Computed values

Crystal & Symmetry & Case & Functional & Result \\
\hline
BaLaNbO5 & P4/nmm & - & r2SCAN meta-GGA & enthalpy of formation -3.2 eV/atom \\
Ca3LaAs3 & P213 & - & r2SCAN meta-GGA & magnetization M 0.0 μ_B/atom \\
LiMg2V3Fe2Ir4 & P-3m1 & - & r2SCAN meta-GGA & largest local moment 2.59 μ_B; magnetization 0.00 T; absolute value of the spin polarization at EF 0.00 %; energy of the lowest non-ferromagnetic order relative to the ferromagnetic state -37 meV per magnetic atom \\
Fe2Pd3CuAl6(01-13) surface & P-3m1 & - & r2SCAN meta-GGA & surface energy 1.6 J/m^2 \\
T′-La4Ni3O8 & - & - & r2SCAN+U & calculated electronic band gap 1.0 eV \\
Rb2HgP & P63/mmc & (10-10) surface & r2SCAN+rVV10 & surface energy 0.3 J/m^2 \\
RbBi2VO6 & Cc & - & G0W0@r2SCAN (with r2SCAN's spin-orbit coupling added) & calculated direct QP gap (G₀W₀+SOC) 4.55 eV; calculated difference between the direct and fundamental band gaps (G0W0+SOC) 0.03 eV \\
HfIrAl & Pnma & - & a learned potential, on a structure that the potential relaxed and DFT didn't & V_MLIP (MLIP-relaxed geometry, not DFT-relaxed) 16.91 Å^3/atom; MLFF formation energy E_form of the MLFF-optimised structure without DFT re-optimisation -0.961 eV/atom; energy relative to competing phases from a machine-learning potential, on a geometry optimized with the potential but not with DFT -56 meV per atom \\